DFT-PBE predicts that the point defect In_Cd in rhombohedral CdSnF6 (space group R-3, No. 148) (1 in every 4 substituted) has a calculated largest energy gap near the Fermi level of 3.452 eV and a calculated occupied-unoccupied gap of 0.000 eV.
DFT (LDA) predicts that CrAsBr (space group P3m1) has a DOS near EF (about ±0.4 eV) of 0.467 states/eV per atom, a spin polarization around the Fermi energy of 64.45 % and a largest local magnetic moment (spin contribution) of 2.758 μ_B.